## bare Ir(111), surface Ir atom (bonded to 9 Ir, and to N of the adsorbate; 0.1 Å above the adsorbate-free surface's top heavy atom; one of 3 alike) beside the adsorbed product of the step NMe2* → NMe* + CH3* (earlier: NMe2 is adsorbed alone), coverage 0.98 per nm²
PBEsol ΔSCF on r2SCAN+rVV10 geometries results
remark: its lab check passed, but had no case like this; the product may have lower forms
Ir 4f7/2 binding energy (referenced to the Fermi level, calibrated to one measured line): 60.59 eV
E_B(Ir 4f7/2) − E_B(substrate Ir 4f7/2): -0.22 eV